Calculated properties

tetragonal Cu₄MnSe₄ in I-42m, (001) surface plane, 22.2 Å thin film by r²SCAN → workfunction 4.57 eV